First-principles data

MoN(101̄0) covered by LaOF(001)
functional: r2SCAN+rVV10
remark: this method missed its lab check
static dielectric constant κ of the film's parent bulk crystal perpendicular to the interface: 10.7
bulk ε∞ of the film material along the surface normal: 3.15